DFT results

| Compound | System | Method | O 2p contribution to the hole orbital after ionisation without geometry relaxation [%] | Sn 5s contribution to the hole orbital after ionisation without geometry relaxation [%] | Sn 5p contribution to the hole orbital after ionisation without geometry relaxation [%] | H 1s contribution to the hole orbital after ionisation without geometry relaxation [%] | RMS radius of the orbital vacated by vertical ionization [Å] |
|---|---|---|---|---|---|---|---|
| gaseous Sn(OH)(OiPr) | name: hydroxo(isopropoxo)tin | ωB97M-V//ωB97X-D3(BJ) | 48 | 21 | 15 | 8 | 2.0 |